First-principles data

PrAu2In [Fm-3m], (211) surface / PBEsol / surface energy 1.07 J/m2
Sr3WO6 [R-3], (0001) surface / r2SCAN+rVV10 / surface energy 1.11 J/m2
(103)-oriented BaSrZrSnO6 surface [No. 129] / r2SCAN+rVV10 / surface energy 1.58 J/m2
(110)-oriented KSrTa2O6 surface [No. 123] / PBEsol / surface energy 1.15 J/m2
(112)-oriented ordered AlAs0.5P0.5 surface [No. 115] / r2SCAN / surface energy 0.94 J/m2
Rb8Na16Sb7PSe32 [I-42m], (101) surface / r2SCAN / surface energy 0.26 J/m2
(100)-oriented Mg2GeS4 surface [No. 62] / r2SCAN / surface energy 0.47 J/m2
(151)-oriented C49 ZrSi2 surface / r2SCAN / surface energy 1.65 J/m2
spinel CdIn2Se4 [Fd-3m], (210) surface / r2SCAN+rVV10 / surface energy 0.58 J/m2
ScNi4Zn [F-43m], (110) surface, no spin / RPBE / surface energy 1.69 J/m2
(20-3)-oriented Sc5O7 surface [No. 12] / r2SCAN / surface energy 1.27 J/m2
(101)-oriented HfZnAl surface [No. 74] / r2SCAN / surface energy 1.89 J/m2
(110)-oriented Na2TeO4 surface [No. 60] / r2SCAN / surface energy 0.50 J/m2
(11-22)-oriented Lu5Si3N surface [No. 193] / r2SCAN / surface energy 1.36 J/m2
Mo3Se4 [R-3], (10-11) surface / r2SCAN+rVV10 / surface energy 0.48 J/m2
(001)-oriented Zr8ON2 surface [No. 12] / r2SCAN+rVV10 / surface energy 1.96 J/m2
(111)-oriented PrPt2Zn4 surface [No. 136] / r2SCAN / surface energy 1.27 J/m2
(102)-oriented chalcopyrite ZnGeAs2 surface [No. 122] / r2SCAN+rVV10 / surface energy 0.88 J/m2
(0001)-oriented Sr2Sb surface [No. 166] / r2SCAN+rVV10 / surface energy 0.25 J/m2
(201)-oriented ordered V3Ge0.5Si0.5 surface [No. 200] / r2SCAN / surface energy 2.43 J/m2
Ag2CdGeTeS3 [Cm], (001) surface / r2SCAN+rVV10 / surface energy 0.42 J/m2
(0001)-oriented Ta4Ni3 surface [No. 191], no spin / r2SCAN / surface energy 2.36 J/m2
(331)-oriented TbAg4Cd surface [No. 216] / r2SCAN / surface energy 1.12 J/m2
(10-10)-oriented ordered HgTe0.5S0.5 surface [No. 156] / r2SCAN+rVV10 / surface energy 0.20 J/m2
(10-14)-oriented Na2NbI6 surface [No. 148] / r2SCAN+rVV10 / surface energy 0.18 J/m2
Sr3InO [Pm-3m], (210) surface / r2SCAN / surface energy 0.71 J/m2
(100)-oriented Hf2Ni3Rh3 surface [No. 47] / r2SCAN / surface energy 2.51 J/m2
Nb2AuAl3 [P63/mmc], (10-10) surface / r2SCAN / surface energy 2.02 J/m2
(001)-oriented Ca2CuO3 surface [No. 71] / r2SCAN / surface energy 0.92 J/m2
(11-1)-oriented GaRuO4 surface [No. 14] / r2SCAN / surface energy 1.01 J/m2
(001)-oriented KNaSmNbO5 surface [No. 129] / r2SCAN / surface energy 0.64 J/m2
(121)-oriented Sr3Pd4Sb4 surface [No. 71] / r2SCAN / surface energy 0.59 J/m2